Computed values

PBEsol+DMFT at 600 K run on Mg3Cr2O6 (C2/m, monoclinic), double counting: following, kelvin: 600 finished: DMFT lasting moment m averaged over the Cr sites = 2.9 μ_B